First-principles data

| Crystal | Case | Functional | Remark | Result |
|---|---|---|---|---|
| a Ga vacancy near the interface of Al2O3 on GaN(0001) | 6.1 Å into the GaN from interface 1, the Ga face, (0001), of GaN against Al2O3, at a site bonded to 4 N | r²SCAN | one site in one model; the defect moves or rebonds away from this site; the same calculation in HSE06 missed its lab check | transition level above valence band of GaN (+3/0) 0.13 eV |
| a Ga vacancy near the interface of pseudomorphic Al0.5Ga0.5N on GaN(0001) | 6.0 Å into the Al0.5Ga0.5N from interface 2, the N face, (000-1), of GaN against Al0.5Ga0.5N, at a site bonded to 4 N | HISS | one site in one model; a metastable level in HSE06; a broken-symmetry spin state; the same calculation in HSE06 missed its lab check | transition level above valence band of GaN (+1/0) 1.18 eV |
| N vacancy near the interface of Si$_{3}$N$_{4}$ on polar GaN surfaces | 6.0 Å into the GaN from interface 2, the N face, (000-1), of GaN against Si3N4, at a site bonded to 4 Ga | HSE06 | one site in one model; this method missed its lab check | transition level above valence band of GaN (+3/+1) 0.32 eV; transition level below conduction band of GaN (+3/+1) 2.89 eV; transition level above valence band of amorphous Si3N4 (+3/+1) 0.08 eV; transition level below conduction band of amorphous Si3N4 (+3/+1) 4.37 eV; transition level above valence band of GaN (+1/0) 3.09 eV; transition level below conduction band of GaN (+1/0) 0.12 eV |
| N vacancy with added H near the interface of pseudomorphic Al0.25Ga0.75N on GaN(0001) | 1.6 Å into the GaN from interface 1, the Ga face, (0001), of GaN against Al0.25Ga0.75N | HISS | one site in one model; a metastable level in HSE06; the passivant doesn't stay bonded at the defect; its depth differs with its charge; the same calculation in HSE06 missed its lab check | transition level above valence band of GaN (+2/+1) 3.01 eV |
| O vacancy near the interface of SiO$_{2}$ on polar GaN surfaces | 2.5 Å into the amorphous SiO2 from interface 1, the Ga face, (0001), of GaN against SiO2, at a site bonded to 2 Si | TASK | one site in one model; a metastable level in HSE06; the same calculation in HSE06 missed its lab check | transition level above valence band of GaN (+1/0) 0.50 eV |
| interstitial H near the interface of Al2SiO5 on GaN(0001) | 5.1 Å into the GaN from interface 2, the N face, (000-1), of GaN against Al2SiO5, bonded to 1 Ga + 1 N at charge +1, bonded to 3 Ga at charge -1 | HISS | one site in one model; one charge is only metastable; the same calculation in HSE06 missed its lab check | transition level above valence band of GaN (+1/0) 4.15 eV |